Simulation summary

According to r²SCAN, Sc4Co in I41/amd has a scandium 3d occupation number per atom of 1.9, a DOS-weighted average of E − EF over occupied Sc 3d states of -1.31 eV, a cobalt 3d occupation number per atom of 8.0 and a DOS-weighted average of E − EF over occupied Co 3d states of -2.05 eV.

At the r²SCAN level, Hf2NbRh in P4/mmm shows a hafnium 5d occupation number per atom of 2.9, a DOS-weighted average of E − EF over occupied Hf 5d states of -2.15 eV, a niobium 4d occupation number per atom of 4.3, a DOS-weighted average of E − EF over occupied Nb 4d states of -1.56 eV, a rhodium 4d occupation number per atom of 8.3 and a DOS-weighted average of E − EF over occupied Rh 4d states of -3.11 eV.

According to r²SCAN, Rb3VO3Se in P21/m has a selenium 4p occupation number per atom of 5.1 and an occupied Se 4p band center relative to the valence band maximum of -0.70 eV.

According to r²SCAN, NbPt6Zn in P4/mmm has a niobium 4d occupation number per atom of 4.1, a DOS-weighted average of E − EF over occupied Nb 4d states of -3.96 eV, a platinum 5d occupation number per atom of 9.0, a DOS-weighted average of E − EF over occupied Pt 5d states of -3.67 eV, a zinc 3d occupation number per atom of 10 and a DOS-weighted average of E − EF over occupied Zn 3d states of -7.25 eV.

At the r²SCAN level, BaPt2ZnGa in I-4m2 shows a gallium 4s occupation number per atom of 1.5, a DOS-weighted average of E − EF over occupied Ga 4s states of -6.44 eV, a gallium 4p occupation number per atom of 2.3 and a DOS-weighted average of E − EF over occupied Ga 4p states of -3.56 eV.

At the r²SCAN level, Ba2Pd4Ge3Sb in P-4m2 shows a germanium 4p occupation number per atom of 3.0, a DOS-weighted average of E − EF over occupied Ge 4p states of -2.84 eV, an antimony 5s occupation number per atom of 1.7, a DOS-weighted average of E − EF over occupied Sb 5s states of -9.48 eV, an antimony 5p occupation number per atom of 3.6 and a DOS-weighted average of E − EF over occupied Sb 5p states of -3.11 eV.

At the r²SCAN level, ZnGa4Sn in P6/mmm shows a tin 5s occupation number per atom of 1.6, a DOS-weighted average of E − EF over occupied Sn 5s states of -6.17 eV, a tin 5p occupation number per atom of 2.0 and a DOS-weighted average of E − EF over occupied Sn 5p states of -3.40 eV.

According to r²SCAN, Mg2Rh2In3 in C2/m has a rhodium 4d occupation number per atom of 8.7, a DOS-weighted average of E − EF over occupied Rh 4d states of -2.13 eV, an indium 5s occupation number per atom of 1.2, a DOS-weighted average of E − EF over occupied In 5s states of -5.94 eV, an indium 5p occupation number per atom of 2.3 and a DOS-weighted average of E − EF over occupied In 5p states of -3.17 eV.

At the r²SCAN level, KCd(CO3)F in P-6c2 shows an oxygen 2p occupation number per atom of 4.9, an occupied O 2p band center relative to the valence band maximum of -2.97 eV, a fluorine 2p occupation number per atom of 5.8 and an occupied F 2p band center relative to the valence band maximum of -2.68 eV.

According to r²SCAN, HfZrCoCu in Amm2 has a copper 3d occupation number per atom of 9.6 and a DOS-weighted average of E − EF over occupied Cu 3d states of -3.91 eV.

At the r2SCAN+rVV10 level, Zn2InF8 in P-1 shows a fluorine 2p occupation number per atom of 5.7 and an occupied F 2p band center relative to the valence band maximum of -2.14 eV.

According to r²SCAN, LaPdAu2 in Cmcm has a lanthanum 5d occupation number per atom of 2.1, a DOS-weighted average of E − EF over occupied La 5d states of -2.97 eV, a lanthanum 4f occupation number per atom of 0.2, a DOS-weighted average of E − EF over occupied La 4f states of -2.56 eV, a palladium 4d occupation number per atom of 9.4 and a DOS-weighted average of E − EF over occupied Pd 4d states of -2.81 eV.